Q: What does r²SCAN+U give for Sr2FeO3Br (P4/nmm)?
A: The calculated energy band gap is 2.9 eV.

Q: What does r²SCAN+rVV10 give for TlTaKrCl6 (F-43m)?
A: The magnetic moment per atom is 0.0 Bohr magnetons per atom.

Task: estimate the r²SCAN0 result for CsB2F7 (P-1).
Answer: magnetic moment per atom 0.0 Bohr magnetons per atom

Task: estimate the r²SCAN+U result for Sr2TiReO6 (I4/m).
Answer: D_calc 6.85 g/cm^3 and signed distance to the hull of all other phases (positive above) 22 meV per atom

Q: What does r²SCAN give for L21 Fe2VGa?
A: The magnetic moment per atom is 0.0 Bohr magnetons per atom.

Q: What does r²SCAN+U give for KCo2F6 (Pmn21)?
A: The average volume per atom is 14 A^3/atom.

Q: What does r²SCAN give for CsRbLuYO4 (Pmm2)?
A: The average volume per atom is 17 A^3/atom.

Task: estimate the r²SCAN+rVV10 result for Rb2TcBr6 (Fm-3m).
Answer: D_calc 4.41 g/cm^3, signed distance to the hull of all other phases (positive above) -117 meV per atom and E_coh 3.22 eV/atom

Q: What does r²SCAN+U give for Na2VCl4 (Cmmm) (remark: the magnetic order is undecided)?
A: The largest atom-resolved magnetic moment is 2.53 μB, the spontaneous magnetization is 0.21 T and the energy gain of the FM state over the most stable alternative spin configuration is 0.0 meV per magnetic atom.

Task: estimate the HSE result for SrSm2BeO5 (Pmc2_1).
Answer: formation enthalpy -3.2 eV/atom

Q: What does r²SCANh give for LuSBr (Pnma)?
A: The magnetic moment per atom is 0.0 Bohr magnetons per atom.

Task: estimate the r²SCAN result for Na3W2Mo2O13 (I4/mmm).
Answer: average volume per atom 12 A^3/atom

Task: estimate the GGA-PBE result for Zr3Si6C6N4 (P-3m1).
Answer: D_calc 4.50 g/cm^3, signed distance to the hull of all other phases (positive above) 86 meV per atom, E_coh 6.68 eV/atom and density of states at the Fermi level 0.12 per eV per atom

Task: estimate the r²SCAN result for TbAuSn (P6_3mc).
Answer: shear modulus μ 48 GPa and elastic modulus 121 GPa

Q: What does r²SCAN+U give for CsFeF4 (P4/mbm)?
A: The D_calc is 4.41 g/cm^3 and the signed distance to the hull of all other phases (positive above) is -24 meV per atom.

Q: What does r²SCAN+U give for NiInF6 (P2/c)?
A: The formation enthalpy is -2.3 eV/atom.